We ran N12 on NaKTe (P-62m) and found that its effective mass of electrons is 0.19 m_e. When ZrSn2Se6 (P-3m1) is calculated with HSE06+D3(BJ), the effective mass of electrons is 0.44 m_e.